Compound; Space group; Theory; Remark; E_f [eV/atom]
NbMo; Imma; DFT-LDA; -; -0.12
Mg3BaO4; Pm-3m, #221; RPA@r2SCAN; -; -2.30
TiHf5S6; P-62m, #189; DFT (PBEsol); -; -1.65
Sn4Mg2NaKO10F2; C2/m, #12; HSE06 hybrid DFT; -; -1.96
Sc3Cu3SiSe8; P-4, #81; DFT (PBEsol); -; -0.82
HfPt2Se3Te3; P3m1; rev-vdW-DF2; -; -0.55
Al5In2As6P; R3m, #160; DFT (PBEsol); -; -0.36
HgMgGe2As3P; P1, #1; DFT (PBEsol); -; -0.11
GaAlB2N4; R3m; DFT-LDA; doubtful: it includes the strain energy of another functional's geometry; -1.28
TaPt; P4/nmm; DFT (PBEsol); -; -0.62
K2CdGeCl6; R3; PET-OMat-S (machine-learned potential); -; -1.52
Zr2Si3C5; I-4m2; DFT (PBEsol); -; -0.07
CuInSrS3; Cmcm, #63; DFT-LDA; -; -1.11
ZrSn3S7Se; P3m1; HSE06 hybrid DFT; doubtful: it includes the strain energy of another functional's geometry; -0.75
AlGa3P2Sb2; Cmm2, #35; HSE06 hybrid DFT; -; -0.34
AcSr2NaTe4; P2/m, #10; MS-B86bl; -; -1.61
FrOsF6; R-3m; MS-B86bl; -; -1.97
wolframite-type ScNbO4; P2/c; MS-B86bl; doubtful: it includes the strain energy of another functional's geometry; -3.00
Si4GeSn3; P2, #3; BEEF-vdW; -; 0.16
IrRb4O4; C2/m, #12; DFT-LDA; doubtful: it includes the strain energy of another functional's geometry; -1.42
InCdNO; Pmc21, #26; r2SCAN meta-GGA; -; -0.59
NbTiSiC; P-6m2, #187; PET-OMat-S (machine-learned potential); -; -0.71
RhAl3S6; R-3; r2SCAN+D3(BJ); -; -1.10
AlMo2C MAX phase; -; PET-OMat-S (machine-learned potential); -; -0.20
PdGeTe4; P2/m, #10; r2SCAN+rVV10; -; -0.13
BiZrY; P4/nmm, #129; r2SCAN+rVV10; doubtful: it includes the strain energy of another functional's geometry; -0.71
Ga5InNPSb4; Pmm2, #25; optB88-vdW; doubtful: it includes the strain energy of another functional's geometry; -0.12
LaNaOSe; P4/nmm; r2SCAN+D3(BJ); -; -2.59
Cs4OBrI; I4mm, #107; r2SCAN meta-GGA; -; -1.64
Sr2Zn3Al; P-6m2; DFT (PBEsol); -; -0.20
AgAu5; P4/mmm, #123; SCAN; doubtful: it includes the strain energy of another functional's geometry; -0.03
Sn2BaS3; I4/mmm, #139; HSE06 hybrid DFT; -; -0.95